- Al3As2Sb (P3m1): DFT (PBE) calculated smallest direct gap 0.719 eV
- Mg2 N4 Si1 Sn1 (I-4, tetragonal), neutral Si antisite on the Sn site, 32 atoms per supercell: HSE06@PBE calculated widest gap near the Fermi level 3.366 eV, calculated gap between filled and empty levels 3.366 eV
- palladium, slab cut parallel to the (110) plane, approximately 8 Å thick: DFT (PBEsol) density of states within about 0.2 eV of the Fermi level 2.421 states/eV per atom
- As1 B2 N1 (C2/m, monoclinic), (010) facet, 5.3 Å thick layer: DFT-LDA electron affinity 5.2 eV